[hybrid DFT (HSE06)] HfMnRu2 (P4/mmm, #123), lattice fixed to that of NbMnRu2: computed E_gap = 0.0 eV
[OFR2] BiCo4In4Sb3 (P-43m, #215), -1% [110] uniaxial strain: computed E_gap = 0.0 eV
[WC] CsF6GeLi (P312, #149): computed E_gap = 6.1 eV
[r2SCAN50] KRbSSe (P3m1, #156), lattice fixed to that of CsKSeS: computed E_gap = 4.4 eV